Computed values

| crystal | space group | method | formation energy [eV/atom] |
|---|---|---|---|
| monoclinic Br6LiRb2V | C2/m, #12 | r2SCAN+U+rVV10 | -1.60 |